r2SCAN meta-GGA predicts that the (100) face of U2W3Si4 in P2_1/c, monoclinic (outermost layer Si, subsurface U) has a perpendicular relaxation of the outermost silicon atoms away from the slab's central plane of 0.00 Å.

r2SCAN meta-GGA gives the (01-12) face of ordered Hg0.5Cd0.5O in R-3m, rhombohedral (outermost layer O, subsurface HgCd, from the bulk band edges) an electron affinity χ of 4.72 eV.